DFT results

glassy Hf₀.₅₇Al₀.₄₃O₁.₇₈₅; r2SCAN+rVV10 (remark: a learned potential made the glass); κ_min (Cahill-Pohl, 300 K) 1.1 W m-1 K-1; high-temperature limit of the Cahill-Pohl minimum thermal conductivity 1.2 W m-1 K-1; longitudinal acoustic (LA) sound velocity vLA 5.46 km s⁻¹; transverse sound velocity 2.82 km s⁻¹
amorphous Zn55In16Sn15Si14 oxide; r2SCAN+rVV10 (remark: a learned potential made the glass); κ_min (Cahill-Pohl, 300 K) 0.96 W m-1 K-1; high-temperature limit of the Cahill-Pohl minimum thermal conductivity 1.1 W m-1 K-1; longitudinal acoustic (LA) sound velocity vLA 5.14 km s⁻¹; transverse sound velocity 2.63 km s⁻¹
glassy Ta₀.₁₆Zr₀.₁₅La₀.₀₅Te₀.₆₄O₂.₀₅₅; r2SCAN+rVV10 (remark: a learned potential made the glass); κ_min (Cahill-Pohl, 300 K) 0.64 W m-1 K-1; high-temperature limit of the Cahill-Pohl minimum thermal conductivity 0.67 W m-1 K-1; longitudinal acoustic (LA) sound velocity vLA 3.43 km s⁻¹; transverse sound velocity 1.97 km s⁻¹
glassy HfYSiOxNy (Hf:Y:Si = 74:15:11, O:N = 80:20); r2SCAN+rVV10 (remark: a learned potential made the glass); κ_min (Cahill-Pohl, 300 K) 0.92 W m-1 K-1; high-temperature limit of the Cahill-Pohl minimum thermal conductivity 1.0 W m-1 K-1; longitudinal acoustic (LA) sound velocity vLA 4.91 km s⁻¹; transverse sound velocity 2.55 km s⁻¹
amorphous Si15Ge5Te45Se35; r2SCAN+rVV10 (remark: a learned potential made the glass; the alloy has partly unmixed; its conductivities tend to be high); κ_min (Cahill-Pohl, 300 K) 0.23 W m-1 K-1; high-temperature limit of the Cahill-Pohl minimum thermal conductivity 0.24 W m-1 K-1; longitudinal acoustic (LA) sound velocity vLA 2.13 km s⁻¹; transverse sound velocity 1.16 km s⁻¹
glassy Ge₃₇S₃₉Sb₂₄; r2SCAN+rVV10 (remark: a learned potential made the glass; its conductivities tend to be high); κ_min (Cahill-Pohl, 300 K) 0.41 W m-1 K-1; high-temperature limit of the Cahill-Pohl minimum thermal conductivity 0.42 W m-1 K-1; longitudinal acoustic (LA) sound velocity vLA 3.11 km s⁻¹; transverse sound velocity 1.75 km s⁻¹
glassy Si₀.₇₁Ca₀.₂₉O₁.₇₁; r2SCAN+rVV10 (remark: a learned potential made the glass); κ_min (Cahill-Pohl, 300 K) 0.99 W m-1 K-1; high-temperature limit of the Cahill-Pohl minimum thermal conductivity 1.1 W m-1 K-1; longitudinal acoustic (LA) sound velocity vLA 5.49 km s⁻¹; transverse sound velocity 3.15 km s⁻¹
glassy La₀.₆₃Ti₀.₃₇O₁.₆₈₅; r2SCAN+rVV10 (remark: a learned potential made the glass); κ_min (Cahill-Pohl, 300 K) 0.81 W m-1 K-1; high-temperature limit of the Cahill-Pohl minimum thermal conductivity 0.89 W m-1 K-1; longitudinal acoustic (LA) sound velocity vLA 4.76 km s⁻¹; transverse sound velocity 2.44 km s⁻¹
glassy (SiO₂)₀.₆₇₅(Na₂O)₀.₃₂₅; r2SCAN+rVV10 (remark: a learned potential made the glass); κ_min (Cahill-Pohl, 300 K) 0.90 W m-1 K-1; high-temperature limit of the Cahill-Pohl minimum thermal conductivity 1.0 W m-1 K-1; longitudinal acoustic (LA) sound velocity vLA 4.95 km s⁻¹; transverse sound velocity 2.84 km s⁻¹
glassy N-Si (42.9 at.% Si, balance N); r2SCAN+rVV10 (remark: a learned potential made the glass); κ_min (Cahill-Pohl, 300 K) 1.6 W m-1 K-1; high-temperature limit of the Cahill-Pohl minimum thermal conductivity 2.5 W m-1 K-1; longitudinal acoustic (LA) sound velocity vLA 10.2 km s⁻¹; transverse sound velocity 5.96 km s⁻¹
glassy SiLaOxNy (Si:La = 67:33, O:N = 61:39); r2SCAN+rVV10 (remark: a learned potential made the glass); κ_min (Cahill-Pohl, 300 K) 1.0 W m-1 K-1; high-temperature limit of the Cahill-Pohl minimum thermal conductivity 1.2 W m-1 K-1; longitudinal acoustic (LA) sound velocity vLA 5.89 km s⁻¹; transverse sound velocity 3.14 km s⁻¹
glassy Si₀.₅₆La₀.₃₆Al₀.₀₈O₁.₇₈; r2SCAN+rVV10 (remark: a learned potential made the glass); κ_min (Cahill-Pohl, 300 K) 0.91 W m-1 K-1; high-temperature limit of the Cahill-Pohl minimum thermal conductivity 1.0 W m-1 K-1; longitudinal acoustic (LA) sound velocity vLA 5.07 km s⁻¹; transverse sound velocity 2.76 km s⁻¹
amorphous Hf95Zr5 oxide; r2SCAN+rVV10 (remark: a learned potential made the glass); κ_min (Cahill-Pohl, 300 K) 0.91 W m-1 K-1; high-temperature limit of the Cahill-Pohl minimum thermal conductivity 1.0 W m-1 K-1; longitudinal acoustic (LA) sound velocity vLA 4.72 km s⁻¹; transverse sound velocity 2.43 km s⁻¹
amorphous Si54La40B6 oxide; r2SCAN+rVV10 (remark: a learned potential made the glass); κ_min (Cahill-Pohl, 300 K) 0.85 W m-1 K-1; high-temperature limit of the Cahill-Pohl minimum thermal conductivity 0.94 W m-1 K-1; longitudinal acoustic (LA) sound velocity vLA 4.84 km s⁻¹; transverse sound velocity 2.54 km s⁻¹
glassy SiAlOxNy (Si:Al = 66:34, O:N = 60:40); r2SCAN+rVV10 (remark: a learned potential made the glass); κ_min (Cahill-Pohl, 300 K) 1.4 W m-1 K-1; high-temperature limit of the Cahill-Pohl minimum thermal conductivity 1.9 W m-1 K-1; longitudinal acoustic (LA) sound velocity vLA 8.07 km s⁻¹; transverse sound velocity 4.67 km s⁻¹
amorphous Si67Li33 oxide; r2SCAN+rVV10 (remark: a learned potential made the glass); κ_min (Cahill-Pohl, 300 K) 1.1 W m-1 K-1; high-temperature limit of the Cahill-Pohl minimum thermal conductivity 1.3 W m-1 K-1; longitudinal acoustic (LA) sound velocity vLA 5.84 km s⁻¹; transverse sound velocity 3.51 km s⁻¹
amorphous Ge37As30S33; r2SCAN+rVV10 (remark: a learned potential made the glass; its conductivities tend to be high); κ_min (Cahill-Pohl, 300 K) 0.46 W m-1 K-1; high-temperature limit of the Cahill-Pohl minimum thermal conductivity 0.48 W m-1 K-1; longitudinal acoustic (LA) sound velocity vLA 3.37 km s⁻¹; transverse sound velocity 1.92 km s⁻¹
glassy As₂₂Ga₂₀S₂₂Se₃₆; r2SCAN+rVV10 (remark: a learned potential made the glass; its conductivities tend to be high); κ_min (Cahill-Pohl, 300 K) 0.36 W m-1 K-1; high-temperature limit of the Cahill-Pohl minimum thermal conductivity 0.37 W m-1 K-1; longitudinal acoustic (LA) sound velocity vLA 2.82 km s⁻¹; transverse sound velocity 1.55 km s⁻¹
amorphous Hf33Al29La25Zr13 oxide; r2SCAN+rVV10 (remark: a learned potential made the glass); κ_min (Cahill-Pohl, 300 K) 0.90 W m-1 K-1; high-temperature limit of the Cahill-Pohl minimum thermal conductivity 0.99 W m-1 K-1; longitudinal acoustic (LA) sound velocity vLA 4.91 km s⁻¹; transverse sound velocity 2.57 km s⁻¹
glassy Ge₄₈S₄₇Se₅; r2SCAN+rVV10 (remark: a learned potential made the glass; its conductivities tend to be high); κ_min (Cahill-Pohl, 300 K) 0.46 W m-1 K-1; high-temperature limit of the Cahill-Pohl minimum thermal conductivity 0.47 W m-1 K-1; longitudinal acoustic (LA) sound velocity vLA 3.33 km s⁻¹; transverse sound velocity 1.89 km s⁻¹
glassy Si₀.₅₉C₀.₄₁ (mass density 2.500 g cm⁻³); r2SCAN+rVV10 (remark: a learned potential made the glass); κ_min (Cahill-Pohl, 300 K) 1.4 W m-1 K-1; high-temperature limit of the Cahill-Pohl minimum thermal conductivity 2.0 W m-1 K-1; longitudinal acoustic (LA) sound velocity vLA 9.12 km s⁻¹; transverse sound velocity 5.80 km s⁻¹
glassy Ta₀.₅₄Si₀.₂₅Zr₀.₂₁O₂.₂₇; r2SCAN+rVV10 (remark: a learned potential made the glass); κ_min (Cahill-Pohl, 300 K) 0.80 W m-1 K-1; high-temperature limit of the Cahill-Pohl minimum thermal conductivity 0.86 W m-1 K-1; longitudinal acoustic (LA) sound velocity vLA 4.17 km s⁻¹; transverse sound velocity 2.35 km s⁻¹
glassy Al₀.₅₉Y₀.₂₉Hf₀.₁₂O₁.₅₆; r2SCAN+rVV10 (remark: a learned potential made the glass); κ_min (Cahill-Pohl, 300 K) 1.1 W m-1 K-1; high-temperature limit of the Cahill-Pohl minimum thermal conductivity 1.3 W m-1 K-1; longitudinal acoustic (LA) sound velocity vLA 6.14 km s⁻¹; transverse sound velocity 3.27 km s⁻¹
amorphous Hf80Ta15La5 oxide; r2SCAN+rVV10 (remark: a learned potential made the glass); κ_min (Cahill-Pohl, 300 K) 0.85 W m-1 K-1; high-temperature limit of the Cahill-Pohl minimum thermal conductivity 0.93 W m-1 K-1; longitudinal acoustic (LA) sound velocity vLA 4.49 km s⁻¹; transverse sound velocity 2.29 km s⁻¹